{"formula": "SrAu4ZnIn", "sg": "I-4m2", "case": "neutral In vacancy, 28-atom cell, from the pure elements", "xc": "r²SCAN+D4", "defect formation energy [eV]": 1.06}
{"formula": "Te8 Ti3 V1", "sg": "R-3m", "case": "neutral tellurium-on-titanium antisite (Te_Ti), relative to the pure elements, supercell of 24 atoms", "xc": "rVV10", "defect formation energy [eV]": 3.20}
{"formula": "Be1 Hg3 S4", "sg": "Cm", "case": "neutral interstitial hydrogen (H_i), relative to the pure elements, supercell of 32 atoms", "xc": "HSE06", "remark": "doubtful: it includes the strain energy of another functional's geometry", "defect formation energy [eV]": 1.13}
{"formula": "Ba1 In6 Zn1", "sg": "P4/mmm", "case": "neutral vacant indium site (Va_In) (next to 3 In and 2 Zn), relative to the pure elements, supercell of 32 atoms", "xc": "SevenNet-0 (machine-learned potential)", "defect formation energy [eV]": 0.55}
{"formula": "Au1 Cu2 Ge1 Te4", "sg": "I-42m", "case": "neutral interstitial germanium (Ge_i), relative to the pure elements, supercell of 32 atoms", "xc": "SG4", "remark": "doubtful: it includes the strain energy of another functional's geometry", "defect formation energy [eV]": 0.14}
{"formula": "Ag1 Bi1 In1", "sg": "F-43m", "case": "neutral silver-on-indium antisite (Ag_In), relative to the pure elements, supercell of 24 atoms", "xc": "r2SCAN", "remark": "doubtful", "defect formation energy [eV]": 0.24}
{"formula": "CaCo2SiGe", "sg": "I4mm", "case": "neutral N interstitial, 25-atom cell, from the pure elements", "xc": "PET-MAD-S 1.6 (machine-learned potential)", "defect formation energy [eV]": -0.19}
{"formula": "Ca1 H6 N3 Rb1", "sg": "C2/c", "case": "neutral vacant nitrogen site (Va_N) (4-fold site), relative to the pure elements, supercell of 44 atoms", "xc": "r2SCAN", "remark": "doubtful: it includes the strain energy of another functional's geometry", "defect formation energy [eV]": 2.93}
{"formula": "As3 Ge1 La6 S2", "sg": "P-1", "case": "neutral interstitial germanium (Ge_i), relative to the pure elements, supercell of 36 atoms", "xc": "PBEsol", "defect formation energy [eV]": 1.19}
{"formula": "Au1 Ni2 Sn4", "sg": "R-3m", "case": "neutral interstitial nickel (Ni_i), relative to the pure elements, supercell of 28 atoms", "xc": "HSE06", "remark": "doubtful: it includes the strain energy of another functional's geometry", "defect formation energy [eV]": -0.11}
{"formula": "In3 Mg2", "sg": "R-3m", "case": "neutral vacant indium site (Va_In) (next to 9 In and 3 Mg), supercell of 35 atoms, under indium-rich conditions", "xc": "PBEsol", "remark": "doubtful: it relaxed to a cell whose proportions differ from the given one's by over 8%", "defect formation energy [eV]": 0.58}
{"formula": "Sn2Ge6SeTe7", "sg": "P1", "case": "neutral Ge vacancy (site 3 of 6), 32-atom cell, from the pure elements", "xc": "PBEsol", "defect formation energy [eV]": 0.39}
{"formula": "Pd4AuAl", "sg": "C2/m", "case": "neutral Au vacancy, 36-atom cell, from the pure elements", "xc": "r²SCAN-L", "remark": "doubtful: it includes the strain energy of another functional's geometry", "defect formation energy [eV]": 1.19}
{"formula": "Co1 Ge1 Te1", "sg": "Pbca", "case": "neutral tellurium-on-cobalt antisite (Te_Co), relative to the pure elements, supercell of 24 atoms", "xc": "LDA", "remark": "doubtful: it includes the strain energy of another functional's geometry", "defect formation energy [eV]": 2.56}
{"formula": "Pd2 Sn1 Sr5", "sg": "Fmmm", "case": "neutral tin-on-palladium antisite (Sn_Pd), relative to the pure elements, supercell of 32 atoms", "xc": "rev-vdW-DF2", "remark": "doubtful: it includes the strain energy of another functional's geometry", "defect formation energy [eV]": -0.04}
{"formula": "As1 Ga1 In2 P2", "sg": "Cm", "case": "neutral phosphorus-on-arsenic antisite (P_As), relative to the pure elements, supercell of 36 atoms", "xc": "PBEsol", "defect formation energy [eV]": -0.09}
{"formula": "ordered Cd0.25Hg0.25Zn0.5Te", "sg": "Pmm2", "case": "neutral vacant zinc site (Va_Zn), relative to the pure elements, supercell of 32 atoms", "xc": "r²SCAN+SOC", "remark": "doubtful: it includes the strain energy of another functional's geometry", "defect formation energy [eV]": 2.03}
{"formula": "Ge1 Si5", "sg": "R3", "case": "neutral vacant silicon site (Va_Si) (site 5 of 6), supercell of 48 atoms, under silicon-rich conditions", "xc": "r2SCAN", "remark": "doubtful: it includes the strain energy of another functional's geometry", "defect formation energy [eV]": 3.83}
{"formula": "Ge1 Mg3 Pt12", "sg": "P4/mmm", "case": "neutral magnesium-on-platinum antisite (Mg_Pt) (site 3 of 5), relative to the pure elements, supercell of 32 atoms", "xc": "HSE06", "remark": "doubtful: it includes the strain energy of another functional's geometry", "defect formation energy [eV]": -0.78}
{"formula": "ordered NbMoS3.5Se0.5", "sg": "Pm", "case": "neutral vacant sulfur site (Va_S) (site 6 of 7), relative to the pure elements, supercell of 24 atoms", "xc": "r²SCAN+D3(BJ)-ATM", "defect formation energy [eV]": 3.18}
{"formula": "NbTe5", "sg": "Cmcm", "case": "neutral Te vacancy (6-fold site), 36-atom cell, Nb-rich", "xc": "SevenNet-l3i5 (machine-learned potential)", "remark": "doubtful: it includes the strain energy of another functional's geometry", "defect formation energy [eV]": 0.44}
{"formula": "Ge1 Mg3 Rh3", "sg": "R-3m", "case": "neutral vacant germanium site (Va_Ge), relative to the pure elements, supercell of 28 atoms", "xc": "r²SCAN+D3(BJ)-ATM", "remark": "doubtful: it includes the strain energy of another functional's geometry", "defect formation energy [eV]": 3.74}
{"formula": "Au2 Ba1 Mg2", "sg": "I4/mmm", "case": "neutral interstitial gold (Au_i), relative to the pure elements, supercell of 25 atoms", "xc": "r²SCAN-L", "remark": "doubtful: it includes the strain energy of another functional's geometry", "defect formation energy [eV]": 0.82}
{"formula": "La1 Pd2 Sc1", "sg": "P4/mmm", "case": "neutral lanthanum-on-palladium antisite (La_Pd), relative to the pure elements, supercell of 32 atoms", "xc": "MACE-MPA-0 (machine-learned potential)", "defect formation energy [eV]": 2.49}